Simulation summary

## GaIn₂Sc₆S₃ [C2/m]
DFT-r2SCAN results
formation energy from the elements: -1.34 eV per atom

## V₅S₄ [I4/m]
vdW-DF-cx results
N(E) within ~0.2 eV of E_F: 0.644 states/eV per atom